Calculated properties

[DFT (PBE)] cubic Cs12BiSb3 (Pm-3m): theoretical Eg = 0.48 eV
[HSE06 hybrid DFT] ZnTiO2Cl2, free-standing 2D crystal: theoretical Eg = 3.49 eV
[DFT (PBE)] cubic W3SiC4 (P-43m): theoretical Eg = 0.00 eV
[DFT (PBEsol)] (100) orthorhombic AgCuNiSn surface (Pmn2_1), 8.7 Å film: theoretical Eg = 0.00 eV
[HSE06@PBE] (10-10) wurtzite boron phosphide surface, 8.3 Å film: theoretical Eg = 1.45 eV [measured: bulk BP (zinc blende, F-43m): band gap 2.0 eV]
[DFT (PBE)] hexagonal Li3P (P63/mmc): theoretical Eg = 0.72 eV
[PBE+D3(BJ)] CsICl2 (R-3m), (11-20) surface, 12.0 Å film: theoretical Eg = 2.08 eV
[DFT (PBEsol)] PtAl, (110) film, about 13 Å thick, with Mn for the outermost Al: theoretical Eg = 0.00 eV